Simulation summary

| Formula | Symmetry | Method | Remark | Mixing enthalpy with respect to I4/mmm Ag$_8$Ge and I4/mmm Ag$_8$Si [meV per atom] |
|---|---|---|---|---|
| monoclinic Ag$_{16}$SiGe | C2/m | optB88-vdW | doubtful: it includes the strain energy of another functional's geometry | 0.362 |